First-principles data

| compound | case | functional | remark | base-10 logarithm of the forward reaction rate constant in s⁻¹ at 200 °C | base-10 logarithm of the forward reaction rate constant in s⁻¹ at 300 °C | base-10 logarithm of the forward reaction rate constant in s⁻¹ at 400 °C |
|---|---|---|---|---|---|---|
| reaction Ru(CH2CHCHCH2)(PhEt)* → Ru(CH2CHCHCH)(PhEt)* + H* on Ru(0001) precovered with 7.5 O per nm² | 1.59 nm² cell, PhEt: ethylbenzene | harmonic transition-state theory on RPBE//rev-vdW-DF2 | an adsorbate's ring lies on the surface, and has nearly left its metal; an adsorbed state may be short-lived; the barrier may be far too high, as the path may not begin at the reactant's lowest pose; may be too fast, as any rise to the separated fragments isn't counted; the reactant is unbound in this method, so this means little | 3.4 | 5.0 | 6.2 |